Simulation summary

Crystal	Symmetry	System	Functional	Remark	Result
ordered Hf0.5Ti0.5Se2	P2/m, no. 10	-2% (100) biaxial strain	TM	-	DOS near E_F (about ±0.2 eV) 0.186 states/eV per atom
InGaBP3	Imm2, no. 44	-	HSE06	-	calculated energy band gap 1.18 eV
IrBiS	P2_13, no. 198	-	HSE06	-	calculated energy band gap 1.60 eV
BeCu2SiTe4	I-42m, no. 121	-	PBEsol	-	elastic tensor component C44 39.81 GPa; polycrystalline Poisson's ratio ν (Hill average) 0.292; longitudinal wave speed c_L in a polycrystal 4.210 km s⁻¹; S-wave velocity of the polycrystalline material 2.283 km s⁻¹; Debye temperature from elastic constants 261.1 K
Hf2Au2CuZnAl2	P-4m2, no. 115	-	r2SCAN	-	ρ 11.62 g/cm³; average nearest-neighbor distance 2.775 angstrom; mean Hf-site bond distance (CN = 8) 2.788 angstrom
Ca2SrBr6	P-62m	-	LAK	doubtful	directionally averaged hole effective mass (harmonic mean) 3.580 m_e
Cu2TeF6	P-31m	-	PBEsol	-	minimum optical phonon frequency ω_min at the Γ point (imaginary modes negative) -126.7 cm⁻¹
Ta2CdCl6	C2/m	-	rVV10	-	average volume per atom 24.1 Å³ per atom